Calculated properties

Si0.5Ge0.5(100)-(2×1):H (one H bonded to each dimer atom), band of the Ge-H stretch of GeH bonded to three Si (one mode per cell) at the reacting site before the step Si-H* + Hf(NEtMe)4 → Si-Hf(NEtMe)3* + HNEtMe, 1.2 nm² cell
functional: GGA-PBEsol
remark: not checked against measurements; one random arrangement of the alloy
infrared band strength per cell for out-of-plane polarisation: 27 km/mol

near-interface H interstitial in the o-HfO2(100)/a-SiO2 stack, 1.8 Å into the amorphous SiO2 from interface 1, bonded to 1 O at charge +1, bonded to 1 Si at charge -1
functional: HSE
remark: one site in one model; a metastable level; the H stays a proton, with its electrons on the stack's own atoms; this method missed its lab check
0/-1 trap level above the valence band edge of amorphous SiO2: 2.82 eV
thermodynamic transition level (0/-1), energy below the conduction band minimum of amorphous SiO2: 4.65 eV

ruthenium oxide (RuO2) in P42/mnm, P bound to the Ru vacancy, P next to 6 O, including the vacancy's formation, P taken from PH3 with release of H2, removed Ru referred to the pure element
functional: r2SCAN+rVV10 on rescaled r2SCAN geometries
remark: not checked against measurements; run without spin, though r2SCAN would give the crystal moments
solution energy without ZPE correction: -2.12 eV
heat of solution with the ZPE correction calculated in r2SCAN: -2.28 eV

antipolar orthorhombic (Pbca) HfO2 with Sn on 6.25% of the cation sites, clamped to the polar phase's (111) plane at +2% biaxial strain, in its own lowest orientation, one quasi-random Hf30Sn2O64 cell
functional: GGA-PBEsol
remark: not checked against measurements
theoretical electronic band gap (counting any defect levels): 3.6 eV